formula  system  method  remark  result
tetragonal (P42/nmc) ZrO2 with Gd on 6.25% of the cation sites and compensating vacancies on 1.56% of the O sites  clamped to the polar phase's (001) plane at +1% biaxial strain, in its own lowest orientation, one quasi-random Zr30Gd2O63 cell  r2SCAN+rVV10  -  mean Bader charge of Gd 2.22 e; mean Bader charge of Zr 2.69 e; mean Bader charge of O -1.35 e
tetragonal (P42/nmc) phase of Hf0.5Zr0.5O2 doped with Gd on 6.25% of cation sites, with 1.56% of the O sites vacant for charge compensation  clamped to the polar phase's (111) plane at 0% biaxial strain, in its own lowest orientation, one quasi-random Hf15Zr15Gd2O63 cell  r2SCAN+rVV10  the tetragonal cell is distorted, and is tetragonal only on average  mean Bader charge of Gd 2.22 e; mean Bader charge of Hf 2.73 e; mean Bader charge of Zr 2.70 e; mean Bader charge of O -1.36 e
tetragonal (P42/nmc) phase of Hf0.5Zr0.5O2 doped with Gd on 12.5% of cation sites, with 3.12% of the O sites vacant for charge compensation  clamped to the polar phase's (001) plane at +2% biaxial strain, in its own lowest orientation, one quasi-random Hf14Zr14Gd4O62 cell  r2SCAN+rVV10  the tetragonal cell is distorted, and is tetragonal only on average  mean Bader charge of Gd 2.22 e; mean Bader charge of Hf 2.72 e; mean Bader charge of Zr 2.68 e; mean Bader charge of O -1.36 e
ZrO2 in the polar orthorhombic Pca2_1 structure with Gd replacing 6.25% and Si replacing 3.12% of the cations, charge-balanced by vacancies on 1.56% of the O sites  stress-free, one quasi-random Zr29Gd2SiO63 cell  r2SCAN+rVV10  -  mean Bader charge of Gd 2.21 e; mean Bader charge of Zr 2.69 e; mean Bader charge of Si 3.30 e; mean Bader charge of O -1.36 e
polar Pca2₁ phase of ZrO2 with 3.12 cat.% Gd and F on 1.56% of anion sites  stress-free, one quasi-random Zr31GdO63F cell  r2SCAN+rVV10  -  mean Bader charge of Gd 2.22 e; mean Bader charge of Zr 2.69 e; mean Bader charge of O -1.35 e; mean Bader charge of F -0.82 e
ZrO2 in the polar orthorhombic Pca2_1 structure with Gd replacing 6.25% and Ga replacing 6.25% of the cations, charge-balanced by vacancies on 3.12% of the O sites  stress-free, one quasi-random Zr28Gd2Ga2O62 cell  r2SCAN+rVV10  -  mean Bader charge of Gd 2.21 e; mean Bader charge of Zr 2.68 e; mean Bader charge of Ga 1.99 e; mean Bader charge of O -1.35 e
ZrO2 in the polar orthorhombic Pca2_1 structure with Gd replacing 12.5% and Ge replacing 6.25% of the cations, charge-balanced by vacancies on 3.12% of the O sites  stress-free, one quasi-random Zr26Gd4Ge2O62 cell  r2SCAN+rVV10  the polar phase is strongly distorted  mean Bader charge of Gd 2.22 e; mean Bader charge of Zr 2.68 e; mean Bader charge of Ge 2.47 e; mean Bader charge of O -1.35 e
monoclinic (P21/c) ZrO2 with Gd on 6.25% of the cation sites, Ti on 3.12% of the cation sites and compensating vacancies on 1.56% of the O sites  stress-free, one quasi-random Zr29Gd2TiO63 cell  r2SCAN+rVV10  -  mean Bader charge of Gd 2.20 e; mean Bader charge of Zr 2.68 e; mean Bader charge of Ti 2.31 e; mean Bader charge of O -1.34 e
tetragonal polymorph of HfO2 (P42/nmc) with 6.25% of its cation sites taken by Gd and 6.25% by Ta  stress-free, one quasi-random Hf28Gd2Ta2O64 cell  r2SCAN+rVV10  the tetragonal cell is distorted, and is tetragonal only on average  mean Bader charge of Gd 2.22 e; mean Bader charge of Hf 2.74 e; mean Bader charge of Ta 3.02 e; mean Bader charge of O -1.36 e
Gd-doped monoclinic HfO2 (P21/c) with Gd on 6.25% of cation sites and charge-compensating vacancies on 1.56% of O sites  clamped to the polar phase's (001) plane at -2% biaxial strain, in its own lowest orientation, one quasi-random Hf30Gd2O63 cell  r2SCAN+rVV10  -  mean Bader charge of Gd 2.19 e; mean Bader charge of Hf 2.71 e; mean Bader charge of O -1.36 e
polar orthorhombic (Pca21) ZrO2 with Gd on 12.5% of the cation sites and compensating vacancies on 3.12% of the O sites  (111) film at +2% biaxial strain, one quasi-random Zr28Gd4O62 cell  r2SCAN+rVV10  the polar phase is strongly distorted; a more distorted form of the stress-free polar phase is lower  mean Bader charge of Gd 2.22 e; mean Bader charge of Zr 2.68 e; mean Bader charge of O -1.35 e
monoclinic (P21/c) Hf0.5Zr0.5O2 with Gd on 6.25% of the cation sites, Ce on 3.12% of the cation sites and compensating vacancies on 1.56% of the O sites  stress-free, one quasi-random Zr15Hf14Gd2CeO63 cell  r2SCAN+rVV10  -  mean Bader charge of Gd 2.20 e; mean Bader charge of Hf 2.71 e; mean Bader charge of Zr 2.68 e; mean Bader charge of Ce 2.39 e; mean Bader charge of O -1.35 e